When In6PBi4Sb (No. 156) is calculated with DFT-PBEsol, the bulk modulus is 40 GPa.

We ran DFT-PBEsol on AgZnAsO4 (I-4) and found that its lowest optical phonon at the zone centre (negative if imaginary) is 45.00 cm⁻¹, its mean electronic relative permittivity is 3.950, its long-wavelength refractive index (mean over directions) is 1.987 and its birefringence (extraordinary less ordinary index) is -0.096.

We ran DFT (r2SCAN) on MgZn4O5 (C2/m) (remark: without LO-TO splitting) and found that its top optical phonon is 530 cm⁻¹.

When Ca2Pd3Ga (No. 166) is calculated with DFT-PBEsol, the bulk modulus is 99 GPa.